| crystal | system | method | remark | result |
|---|---|---|---|---|
| fluorinated (1̄11) face of monoclinic-phase HfO₂ carrying 18.3 fluorine atoms per square nanometer | surface Hf atom (bonded to 3 O and 5 F, and to N of the adsorbate; 1.6 Å below the adsorbate-free surface's top heavy atom) beside intact adsorbed Zr(NMe2)4, adsorbate coverage of 0.76 per nm² | r²SCAN ΔSCF on r²SCAN+rVV10 geometries | its lab check passed, but had no case like this; the surface is metastable, as it has a lower form; a bond of the surface opens; less sure for a transition metal in a compound | Hf 4f7/2 XPS shift due to initial-state effects, measured from the substrate's own peak 1.20 eV |
| α-cristobalite SiO₂(101) slab bearing 4.9 single silanols (≡Si-OH) per square nanometer of surface | band of the S-H stretch of SH bonded to Hf (one mode per cell) at the reacting site after the step O-HfI3* + H2S → O-HfI2(SH)* + HI (earlier: HfI4 binds at O-H and loses I as HI), simulation cell of 1.6 nm² | rev-vdW-DF2 | such values missed their lab check in r2SCAN+rVV10; the product may have lower forms | harmonic frequency 2549 cm-1 |